DFT results

- CdZn2V6O12 (space group I41/a): r2SCAN+U average volume per atom 11.0 Å^3/atom
- Ca3AlAs3 (space group Pnma): r²SCAN average volume per atom 24.6 Å^3/atom
- Ag2CdFe2S5 (space group Cc): r²SCAN average volume per atom 21.8 Å^3/atom
- CuFe5O8 (space group F-43m): r2SCAN+U average volume per atom 10.7 Å^3/atom